First-principles data

With PET-OMat-S (machine-learned potential), we obtain for Ga incorporated on the Al sublattice (Ga(Al)) (next to 8 Al, 1 Nb, 1 Ta and 2 Ti) in Al9NbTaTi (space group Fmm2) (1 out of 27) a substitution energy E_sub of 0.05 eV.
With r2SCAN+D4, we obtain for B12AsP (space group R3m) a volume per atom of 8.9 Å3/atom.
Calculations on Zn substituting for Sn in Cu3Sn (space group P63/mmc) (1 in 6) with LDA (remark: doubtful: it includes the strain energy of another functional's geometry) yield a substitution energy E_sub of -0.22 eV.
Calculations on a neutral Ge vacancy defect (Vac(Ge)) in SnMg2GeO6 (space group R3) (vs. pure elements, 40 atoms/cell) with PET-OMat-S (machine-learned potential) yield a defect formation energy of 10.58 eV.
Experimentally, GaN (P63mc) has an ionisation energy of 7.5 eV (p-type; sum of electron affinity and band gap). With HSE06@PBE, we obtain for the (10-10) surface plane of wurtzite gallium(III) nitride (thickness t = 5.5 Å) an E_vac − E_VBM of 6.62 eV.
Calculations on the (11-20) surface plane of caesium hexafluoroantimonate (space group R-3) (thickness t = 8.2 Å) with PBE yield a surface formation energy of 0.07 J/m^2.
With PBE, we obtain for the (11-20) surface plane of ordered Sc0.5Al0.5N (space group P3m1) (thickness t = 8.4 Å) an E_vac − E_VBM of 4.27 eV.
With rev-vdW-DF2, we obtain for a 2D sheet of SnNbS2Se2 (space group Cm) (number of layers: 1) a cleavage energy of 0.37 J/m^2.